Calculations on P on C's site next to a vacancy of C in 4H-SiC (space group P63mc) (on the quasi-cubic site of C and the quasi-cubic site of C, net spin 0 μB at charge +3 and 1 μB at charge +2) with r2SCAN + one-dimensional multiphonon theory with HSE06 coupling (remark: the pair isn't bound at some charges; the repulsion is overstated; such values missed their lab check badly, and real capture can be far faster) yield a direct multiphonon capture cross-section at 300 K (hole capture at charge +2) of 2.9e-19 cm².
With HISS + one-dimensional multiphonon theory with HSE06 coupling, we obtain for As_O in sapphire (aluminium oxide) (overall spin moment 0 μB when the defect charge is +1, 1 μB when it is 0) (remark: a lower electronic state was found; one vibration describes it poorly; other routes probably dominate; depends on where the coupling is taken; such values missed their lab check badly, and real capture can be far faster) a direct multiphonon capture cross-section at 300 K (electron capture at charge +1) of 1.8e-21 cm².
With HISS + one-dimensional multiphonon theory with HSE06 coupling, we obtain for Fe on Si's site in Si2N2O (space group Cmc21) (net spin 3 μB at charge +1 and 4 μB at charge 0) (remark: the spin is unsure; near or past the s-wave limit, so it only shows fast capture; such values missed their lab check badly, and real capture can be far faster) a direct multiphonon capture cross-section at 300 K (hole capture at charge 0) of 2.4e-14 cm².
With DD-r2SCAN + one-dimensional multiphonon theory with HSE06 coupling, we obtain for Co_Ge in rutile germanium oxide (space group #136) (net magnetization 2 μB (q = -1), 3 μB (q = -2), metastable geometry for q = -1) (remark: a lower electronic state was found; other routes probably dominate; such values missed their lab check badly, and real capture can be far faster) a direct multiphonon capture cross-section at 300 K (electron capture at charge -1) of 1.6e-22 cm².
With HISS + one-dimensional multiphonon theory with HSE06 coupling, we obtain for v_Ti in tetragonal strontium titanium oxide (space group #140) (net magnetization 1 μB (q = -1), 0 μB (q = -2), metastable geometry for q = -2) (remark: one charge is never the lowest (negative U); depends on the cell's size; may include a distortion of the host itself; other routes probably dominate; such values missed their lab check badly, and real capture can be far faster) a direct multiphonon capture cross-section at 300 K (electron capture at charge -1) of 8.5e-17 cm².
With DD-r2SCAN + one-dimensional multiphonon theory with HSE06 coupling, we obtain for the W_Hf-v_O associate in m-hafnium dioxide (O site, CN = 3 (Hf), d_avg = 2.08 Å, M = 3 μB (q = -1), 2 μB (q = -2)) (remark: the spin is unsure; the carrier changes its orbital on the way; from an extrapolated curve; other routes probably dominate; such values missed their lab check badly, and real capture can be far faster) a direct multiphonon capture cross-section at 300 K (electron capture at charge -1) of 2.5e-18 cm².
Calculations on the Ga_Zn-O_i associate in indium gallium zinc oxide (InGaZnO4) (space group #10) (no cation disorder, net spin moment per supercell 1 μB in charge state 0 and 0 μB in charge state -1) with HSE06 + one-dimensional multiphonon theory (remark: one charge is never the lowest (negative U); other routes probably dominate; such values missed their lab check badly, and real capture can be far faster) yield a direct multiphonon capture cross-section at 300 K (hole capture at charge -1) of 3.2e-16 cm², a direct multiphonon capture cross-section at 150 K (hole capture at charge -1) of 3.8e-16 cm², a direct multiphonon capture cross-section at 450 K (hole capture at charge -1) of 3.3e-16 cm², a direct multiphonon capture coefficient at 300 K (hole capture at charge -1) of 2.6e-09 cm³/s and an activation energy of the capture cross-section near 300 K (hole capture at charge -1) of 0.00 eV.
With DD-r2SCAN + one-dimensional multiphonon theory with HSE06 coupling, we obtain for Co_Ti in anatase (titania) (overall spin moment 4 μB when the defect charge is -1, 3 μB when it is -2) (remark: the host also self-traps holes; from an extrapolated curve; other routes probably dominate; such values missed their lab check badly, and real capture can be far faster) a direct multiphonon capture cross-section at 300 K (hole capture at charge -2) of 4e-21 cm².
Calculations on the As_Ge-P_Ge associate in diamond-cubic germanium (space group #227) (net magnetization 1 μB (q = +1), 0 μB (q = 0), metastable geometry for q = 0) with DD-r2SCAN + one-dimensional multiphonon theory with HSE06 coupling (remark: the pair isn't bound at some charges; from an extrapolated curve; other routes probably dominate; such values missed their lab check badly, and real capture can be far faster) yield a direct multiphonon capture cross-section at 300 K (electron capture at charge +1) of 4.1e-15 cm².
With DD-r2SCAN + one-dimensional multiphonon theory with HSE06 coupling, we obtain for the Si_N-H_i associate in beta-trisilicon tetranitride (at the N site with 3 Si neighbors (average distance 1.74 Å), spin moment 1 μB in the -1 charge state and 0 μB in the -2 charge state, with the -2 charge state in a metastable structure) (remark: one charge is never the lowest (negative U); the pair isn't bound at some charges; depends on where the coupling is taken; such values missed their lab check badly, and real capture can be far faster) a direct multiphonon capture cross-section at 300 K (electron capture at charge -1) of 9.5e-19 cm².
Calculations on the v_Zn-H_i associate in B4 zinc(II) oxide (overall spin moment 1 μB when the defect charge is 0, 0 μB when it is -1) with HSE06 + one-dimensional multiphonon theory (remark: from an extrapolated curve; near or past the s-wave limit, so it only shows fast capture; such values missed their lab check badly, and real capture can be far faster) yield a direct multiphonon capture cross-section at 300 K (hole capture at charge -1) of 1.1e-12 cm², a direct multiphonon capture cross-section at 150 K (hole capture at charge -1) of 2.3e-12 cm², a direct multiphonon capture cross-section at 450 K (hole capture at charge -1) of 7.1e-13 cm², a direct multiphonon capture coefficient at 300 K (hole capture at charge -1) of 1e-05 cm³/s and an activation energy of the capture cross-section near 300 K (hole capture at charge -1) of -0.03 eV.
Calculations on Fe on Zr's site in monoclinic ZrO2 (space group P21/c) (net spin 5 μB at charge +1 and 4 μB at charge 0) with HSE06 + one-dimensional multiphonon theory (remark: the spin is unsure; the host also self-traps holes; from an extrapolated curve; near or past the s-wave limit, so it only shows fast capture; such values missed their lab check badly, and real capture can be far faster) yield a direct multiphonon capture cross-section at 300 K (hole capture at charge 0) of 1.4e-14 cm², a direct multiphonon capture cross-section at 150 K (hole capture at charge 0) of 1.7e-14 cm², a direct multiphonon capture cross-section at 450 K (hole capture at charge 0) of 1.3e-14 cm², a direct multiphonon capture coefficient at 300 K (hole capture at charge 0) of 9.2e-08 cm³/s and an activation energy of the capture cross-section near 300 K (hole capture at charge 0) of -0.01 eV.
Calculations on Rh_Ga in zinc-blende gallium(III) phosphide (space group #216) (overall spin moment 3 μB when the defect charge is -1, 2 μB when it is -2) with HSE06 + one-dimensional multiphonon theory (remark: from an extrapolated curve; such values missed their lab check badly, and real capture can be far faster) yield a direct multiphonon capture cross-section at 300 K (electron capture at charge -1) of 1e-17 cm², a direct multiphonon capture cross-section at 150 K (electron capture at charge -1) of 7.2e-19 cm², a direct multiphonon capture cross-section at 450 K (electron capture at charge -1) of 3.7e-17 cm², a direct multiphonon capture coefficient at 300 K (electron capture at charge -1) of 1.9e-10 cm³/s and an activation energy of the capture cross-section near 300 K (electron capture at charge -1) of 0.09 eV.
With HSE06 + one-dimensional multiphonon theory, we obtain for the F_i-H_i associate in wurtzite gallium(III) nitride (space group #186) (net magnetization 1 μB (q = +1), 0 μB (q = 0), metastable geometry for q = 0) (remark: the same atoms are lower as another defect; other routes probably dominate; such values missed their lab check badly, and real capture can be far faster) a direct multiphonon capture cross-section at 300 K (electron capture at charge +1) of 2.1e-18 cm², a direct multiphonon capture cross-section at 150 K (electron capture at charge +1) of 1.5e-18 cm², a direct multiphonon capture cross-section at 450 K (electron capture at charge +1) of 4e-18 cm², a direct multiphonon capture coefficient at 300 K (electron capture at charge +1) of 5.5e-11 cm³/s and an activation energy of the capture cross-section near 300 K (electron capture at charge +1) of 0.03 eV.
Calculations on Tc_Al in wurtzite aluminium nitride (space group #186) (net magnetization 0 μB (q = 0), 1 μB (q = -1), metastable geometry for q = -1) with HISS + one-dimensional multiphonon theory with HSE06 coupling (remark: from an extrapolated curve; such values missed their lab check badly, and real capture can be far faster) yield a direct multiphonon capture cross-section at 300 K (electron capture at charge 0) of 1.6e-19 cm².
Calculations on the Sn_Si-Ni_i associate in diamond cubic elemental silicon (space group #227) (overall spin moment 1 μB when the defect charge is +1, 0 μB when it is 0) with HISS + one-dimensional multiphonon theory with HSE06 coupling (remark: the pair isn't bound at some charges; such values missed their lab check badly, and real capture can be far faster) yield a direct multiphonon capture cross-section at 300 K (hole capture at charge 0) of 7.5e-17 cm².
With HSE06 + one-dimensional multiphonon theory, we obtain for Cu_Hf in hafnium orthosilicate (HfSiO4) (space group #141) (overall spin moment 3 μB when the defect charge is 0, 2 μB when it is -1) (remark: the same atoms are lower as another defect; the spin is unsure; from an extrapolated curve; near or past the s-wave limit, so it only shows fast capture; such values missed their lab check badly, and real capture can be far faster) a direct multiphonon capture cross-section at 300 K (hole capture at charge -1) of 1.1e-13 cm², a direct multiphonon capture cross-section at 150 K (hole capture at charge -1) of 2.2e-13 cm², a direct multiphonon capture cross-section at 450 K (hole capture at charge -1) of 7e-14 cm², a direct multiphonon capture coefficient at 300 K (hole capture at charge -1) of 6.7e-07 cm³/s and an activation energy of the capture cross-section near 300 K (hole capture at charge -1) of -0.03 eV.
Calculations on P_In in zinc-blende indium(III) phosphide (space group #216) (net magnetization 1 μB (q = +1), 0 μB (q = 0), metastable geometry for q = 0) with HISS + one-dimensional multiphonon theory with HSE06 coupling (remark: from an extrapolated curve; such values missed their lab check badly, and real capture can be far faster) yield a direct multiphonon capture cross-section at 300 K (electron capture at charge +1) of 2.3e-13 cm².
Calculations on Ca_Ga in beta-gallia (at the Ga site with 6 O neighbors (average distance 2.00 Å), spin moment 2 μB in the +1 charge state and 1 μB in the 0 charge state, with the 0 charge state in a metastable structure) with HISS + one-dimensional multiphonon theory with HSE06 coupling (remark: the host also self-traps holes; near or past the s-wave limit, so it only shows fast capture; such values missed their lab check badly, and real capture can be far faster) yield a direct multiphonon capture cross-section at 300 K (hole capture at charge 0) of 1.1e-14 cm².
With HISS + one-dimensional multiphonon theory with HSE06 coupling, we obtain for a vacancy of B in BN (space group F-43m) (net spin 3 μB at charge 0 and 2 μB at charge -1) (remark: the carrier changes its orbital on the way; other routes probably dominate; such values missed their lab check badly, and real capture can be far faster) a direct multiphonon capture cross-section at 300 K (hole capture at charge -1) of 4.6e-21 cm².
With r2SCAN + one-dimensional multiphonon theory with HSE06 coupling, we obtain for Au_In in bixbyite indium sesquioxide (space group #206) (In site, CN = 6 (O), d_avg = 2.18 Å, M = 0 μB (q = +2), 1 μB (q = +1)) (remark: one charge is never the lowest (negative U); from an extrapolated curve; other routes probably dominate; such values missed their lab check badly, and real capture can be far faster) a direct multiphonon capture cross-section at 300 K (electron capture at charge +2) of 4.6e-15 cm².
Calculations on C_O in hafnium zirconate (HfZrO4) (space group #7) (on the O sublattice with 1 Hf and 2 Zr neighbours, average bond length 2.11 Å, total magnetization 0 μB for q = 0 and 1 μB for q = -1, in a metastable structure at q = -1) with DD-r2SCAN + one-dimensional multiphonon theory with HSE06 coupling (remark: one charge is never the lowest (negative U); a lower electronic state was found; one vibration describes it poorly; from an extrapolated curve; other routes probably dominate; such values missed their lab check badly, and real capture can be far faster) yield a direct multiphonon capture cross-section at 300 K (electron capture at charge 0) of 5.6e-17 cm².
With r2SCAN + one-dimensional multiphonon theory with HSE06 coupling, we obtain for Sc_Zn in zinc telluride (ZnTe) (space group #216) (overall spin moment 0 μB when the defect charge is +1, 1 μB when it is 0) (remark: other routes probably dominate; depends on where the coupling is taken; such values missed their lab check badly, and real capture can be far faster) a direct multiphonon capture cross-section at 300 K (electron capture at charge +1) of 3.2e-17 cm².
With HSE06 + one-dimensional multiphonon theory, we obtain for the Zr_Si-v_O associate in α-quartz silicon dioxide (overall spin moment 1 μB when the defect charge is +1, 0 μB when it is 0) (remark: one charge is never the lowest (negative U); such values missed their lab check badly, and real capture can be far faster) a direct multiphonon capture cross-section at 300 K (hole capture at charge 0) of 7.8e-19 cm², a direct multiphonon capture cross-section at 150 K (hole capture at charge 0) of 5.9e-19 cm², a direct multiphonon capture cross-section at 450 K (hole capture at charge 0) of 1.4e-18 cm², a direct multiphonon capture coefficient at 300 K (hole capture at charge 0) of 4.5e-12 cm³/s and an activation energy of the capture cross-section near 300 K (hole capture at charge 0) of 0.03 eV.